Computed values

We ran PET-MAD-S 1.6 (machine-learned potential) on zinc-blende CdSe (+2% biaxial strain in the (110) plane) and found that its E_strain is 5.199 meV per atom and its average of the two in-plane principal stresses (tension taken as positive) is 1.471 GPa. We ran GFN1-xTB (tight binding) on Si3Ge2Sn in I-4m2 (+1.2% uniaxial strain along [001]) and found that its E_strain is 0.770 meV per atom and its uniaxial stress σ (positive in tension) is 0.873 GPa. We ran PBEsol+D3(BJ) on Zn3AsCl2I in Pm (remark: doubtful: it includes the strain energy of another functional's geometry) and found that its formation enthalpy is -0.67 eV per atom. When LiBaSrCuO4 in Pmmm is calculated with SevenNet-l3i5 (machine-learned potential), the shear modulus (VRH average) is 43.49 GPa, the VRH-averaged elastic modulus E is 109.8 GPa, the Γ-point frequency of the computational cell's topmost phonon branch is 544.2 cm-1, the excess enthalpy over a mechanical mixture of P4/mmm LiSr2CuO4 and P4/mmm LiBa2CuO4 is 15.76 meV per atom, the Poisson's ratio (Hill) is 0.263 and the polycrystalline longitudinal elastic wave velocity v_l is 5.164 km s⁻¹.